According to DFT (r2SCAN), strontium lead chloride (SrPbCl4) [#123] has an energy of formation of -2.12 eV/atom. At the SevenNet-0+D3(BJ) (machine-learned potential) level, ScNbO4 (scandium orthoniobate) [#216] shows a shear modulus (Hill average) of 9.44 GPa, a Young's modulus (Hill average) of 27.14 GPa, an elastic constant C11 of 79.46 GPa, an elastic constant C12 of 67.76 GPa, an elastic constant C44 of 13.02 GPa and a Poisson's ratio (Hill average) of 0.437. According to hybrid DFT (HSE06), indium gallium telluride (InGaTe2) [#166] has a density of states within about 0.2 eV of the Fermi level of 0.387 states/eV per atom and a mean Fermi velocity of 8.633 10⁵ m/s. At the DFT (PBEsol) level, BaSrSbCl [#160] shows an elastic constant C13 of 17.52 GPa, an elastic constant C33 of 23.41 GPa, an elastic constant C44 of 15.36 GPa, a Poisson's ratio (Hill average) of 0.291, a longitudinal speed of sound in a polycrystal of 2.953 km/s and a transverse speed of sound in a polycrystal of 1.604 km/s. According to DFT (r2SCAN), Sc2Ru2Al intermetallic [#71] (+1.6% isotropic strain within the (001) plane) has a lattice constant a of 4.112 Å, a lattice constant b of 5.665 Å, a lattice constant c of 7.666 Å, a density of 5.934 g/cm³, a mean distance to the nearest neighbour of 2.625 Å and a shortest distance from Al to its first shell of neighbours of 2.581 Å. At the r2SCAN+D3(BJ) level, Te4O4SeS3 [Cm] shows a volume of 19.3 Å³/atom. At the HISS level, Hg2Cd2S3Se [#156] shows a theoretical smallest direct gap of 1.300 eV. At the WC level, GaHBr [#12] shows an energy of formation of -0.41 eV/atom.